Computed values

Q: What does a learned potential, which relaxed it where DFT didn't give for tetragonal BeCl2Te (I-4m2, No. 119)?
A: The volume after relaxation with a machine-learning potential only is 22.57 Å^3/atom, the MLFF formation energy at the MLFF-optimized geometry is -1.229 eV/atom and the E_hull (ML potential only, no DFT relaxation) is 61 meV per atom.

Q: What does hybrid DFT (HSE06) give for rhombohedral GaInS5Zn3 (R3m, No. 160)?
A: The computed energy gap is 1.33 eV.

Q: What does PBEsol, from the optical spectrum give for Zr3CN2 (P-3m1) (wavelength: 800, thickness: 10)?
A: The ωp,intra is 7.17 eV.

Q: What does DFT (r2SCAN) give for trigonal C2Pb2TiZr3 (P3m1, No. 156)?
A: The Drude plasma frequency calculated with r2SCAN is 4.64 eV, the line resistivity at 8 nm linewidth and 300 K (square cross-section, r2SCAN) is 24.3 μΩ-cm, the phonon contribution to the resistivity at 77 K (Ziman formula, r2SCAN meta-GGA) is 3.18 μΩ-cm, the r2SCAN phonon-limited TCR at 300 K is 0.39 % per K, the electron transport lifetime τtr at 300 K (Drude model, r2SCAN) is 10.6 fs and the maximum-to-minimum directional resistivity ratio from the r²SCAN functional is 6.16.